Calculations on AuCd₂TlS₄ (I4/m, tetragonal) with AFQMC on cohesion (against r²SCAN) yield an AFQMC correction to the cohesive energy of 0.05 eV atom⁻¹. With r2SCAN meta-GGA, we obtain for Hf₃O₅ (P1̄, triclinic) an atomic volume of 12.2 Å^3/atom. With r²SCAN+U, we obtain for BaAl8V4O17 (P63/mmc) a magnetic moment of 0.00 Bohr magnetons per atom. With r²SCAN+rVV10, we obtain for Sn₂ZnHgSb₄ (I4̄, tetragonal) an atomic volume of 32.8 Å^3/atom. With AMSET (on r²SCAN's bands), we obtain for ordered In₀.₅Ga₀.₅Se (R3m, rhombohedral) (light: sun, lifetime: 1, gap: HSE06, bands: semilocal) an electron drift mobility in the PV cell of 603.5 cm2/V·s and a hole mobility in the cell of 107.3 cm2/V·s. Calculations on AlMoB₂O₆ (Pnn2, orthorhombic) with r²SCAN+U yield a shear modulus of elasticity of 86 GPa and a modulus of elasticity of 221 GPa. Calculations on Pb₂Ba (P3̄m1, trigonal) with r²SCAN+rVV10 yield a density ρ of 8.23 g/cm³, an energy relative to competing phases of -20 meV per atom, a cohesive energy Ec of 3.45 eV atom⁻¹ and a Fermi-level density of states of 0.02 per eV per atom. Calculations on PbF3 (Fm-3m) with r²SCAN+rVV10 yield an enthalpy of formation of -1.98 eV atom⁻¹. Calculations on NbV2O6 (P21) with r²SCAN+U yield an atomic volume of 10.6 Å^3/atom. Calculations on Bi₄Al₄Sc (P4/mmm, tetragonal) with r²SCAN+rVV10 yield an atomic volume of 25.3 Å^3/atom. Calculations on CdNa₂SiO₄ (I4̄2m, tetragonal) with r2SCAN meta-GGA yield a shear modulus of elasticity of 31 GPa and a modulus of elasticity of 82 GPa. Calculations on LaCoNiIr3 (P-6m2) (double counting: fixed, bands: pbesol, kelvin: 600) with PBEsol+DMFT at 600 K with a fixed double counting yield a smaller of the magnetic-ion shares of the valence and conduction band edge states in DMFT, taken as 0 when no gap exists or a wide band sets it of 0.00 %. With spin-polarised G₀W₀@r²SCAN (with r²SCAN+U's spin-orbit coupling added), we obtain for ilmenite-type MnNiO₃ (start: r²SCAN) a r2SCAN+G0W0 band gap with SOC of 2.40 eV, a conduction band edge spin splitting (r2SCAN+G0W0 with SOC) of 0.12 eV and a spin-orbit-corrected offset of the lowest empty d level above EC in single-shot GW starting from r2SCAN of 0.00 eV. Calculations on PbGe₃Se₄ (Pm3̄m, cubic) with r²SCAN+rVV10 yield a density ρ of 6.42 g/cm³, an energy relative to competing phases of 129 meV per atom, a cohesive energy Ec of 3.48 eV atom⁻¹ and a Fermi-level density of states of 0.02 per eV per atom. With r²SCAN+U, we obtain for Mg₃K₂O₄ (Ibam, orthorhombic) an enthalpy of formation of -2.33 eV atom⁻¹. Calculations on Ni₄PbTl₃O₁₄ (Pmma, orthorhombic) with r2SCAN meta-GGA (remark: the magnetic order is undecided) yield a max. atomic moment of 0.69 μ_B, a saturation magnetic polarisation Js of 0.05 T, a Fermi-level spin polarization magnitude of 100 % and an energy of the lowest non-ferromagnetic order relative to the ferromagnetic state of 1 meV per magnetic atom. With r2SCAN meta-GGA, we obtain for MoCu₃O₃ (P1̄, triclinic) an enthalpy of formation of -1.15 eV atom⁻¹. Calculations on LuO (P3̄m1, trigonal) with r2SCAN meta-GGA yield an enthalpy of formation of -3.11 eV atom⁻¹. With r²SCAN+rVV10, we obtain for RuCu₂S₃ (P1, triclinic) a density ρ of 6.16 g/cm³, an energy relative to competing phases of 60 meV per atom and a cohesive energy Ec of 4.45 eV atom⁻¹. Calculations on Sn₃AlAg₂Ge₃ (Imma, orthorhombic) with r2SCAN meta-GGA yield an enthalpy of formation of 0.22 eV atom⁻¹. Calculations on AlNi₂Ba (P2₁/m, monoclinic) with r2SCAN meta-GGA yield a magnetic moment of 0.00 Bohr magnetons per atom. With r2SCAN meta-GGA, we obtain for Pd₁₃Ni₂(113) surface (P1̄, triclinic) a surface energy per unit area of 1.54 J m-2. With r²SCAN+rVV10, we obtain for Hg₃BiSe₃SBr(101̄3) surface (P6₃mc, hexagonal) (remark: perhaps lowered by a distortion) a surface energy per unit area of 0.40 J m-2. With r²SCAN+rVV10, we obtain for VRhTe₂ (P3̄m1, trigonal) an enthalpy of formation of -0.38 eV atom⁻¹.